Formula & Symmetry & System & Theory & Remark & ZPL of the conduction-band-to-defect transition (initial charge state 0) [eV] & Franck–Condon shift for electron capture at charge 0 [eV] & ⟨ħω⟩ (e⁻ capture, initial q = 0) [meV] & Lower bound on the electron–phonon coupling strength (Huang–Rhys S) for electron capture at defect charge 0 & Classical barrier for electron capture by multiphonon emission at a center of charge 0 [eV] & Full width at half maximum of the emission band at 300 K for electron capture at charge 0 [eV] \\
\hline
cubic ordered AlSb0.125As0.875 & #216 & Ni-on-Al substitution, ordered alloy, 16e Wyckoff site, mixed As3Sb1 coordination shell, average bond length 2.49 Å & r²SCAN with HSE06 band edges & this method missed its lab check on levels & 0.90 & 0.15 & 36 & 4.1 & 0.97 & 0.22 \\